Crystal & Space group & System & Method & Remark & Result \\
\hline
Cu & Fm-3m & (7 7 -1) surface, unreconstructed, vicinal to (110) & PBEsol & not checked against measurements & work function 4.52 eV \\
amorphous Si3N4 with 4.3 NH2 and 4.3 NH per nm² & - & etch step (*N)2(*NH)SiF + HF(g) + H2O(g) → (*N)(*NH)SiF2 + *NH + H2O(g) (HF breaking the Si-N back bond (to *N), with H2O as the proton's relay), at the Si that starts bonded to F at 1.61, N at 1.70, N at 1.78 and N at 1.82 Å, whose 1.78 Å bond breaks, 1.16 nm² cell & r2SCAN+rVV10 & this method missed its lab check on barriers; a lower path may exist; its edge-sharing tetrahedra may be unusually reactive; one patch of a glass that a learned potential made; one site of one small amorphous model; the surface is metastable, as it has a lower form & activation barrier (from the adsorbed state) 1.47 eV; transition-state energy (relative to the separated reactants) 0.05 eV; reverse barrier (from the adsorbed products) 1.91 eV \\
gas-phase reaction GaMe3(NHMe2) → GaMe3 + HNMe2 & - & - & a collision-limit estimate on ωB97M-V//PBE0-D3(BJ) & not checked against measurements & log10 of an upper bound on the high-pressure rate constant in s⁻¹ (200 °C) 9.3; log10 of an upper bound on the high-pressure rate constant in s⁻¹ (300 °C) 10.8; log10 of an upper bound on the high-pressure rate constant in s⁻¹ (400 °C) 11.9 \\
diamond cubic silicon & - & selenium–vacancy pair (Se_Si–V_Si), net spin 2 μB at charge 0 and 1 μB at charge -1 & DD-r2SCAN & the spin is unsure & transition level above valence band (0/-1) 1.06 eV; transition level below conduction band (0/-1) 0.09 eV \\